Simulation summary

According to RPBE, the cobalt sulfide Co3S4 (space group Fd-3m, cubic) (+1.6% uniaxial strain along [001]) has a calculated band gap of 0.00 eV.
According to DFT (r2SCAN), the scandium lanthanum aluminum oxide Sc2LaAlO6 (space group R3, rhombohedral) (remark: without LO-TO splitting) has a top optical phonon of 694 cm-1.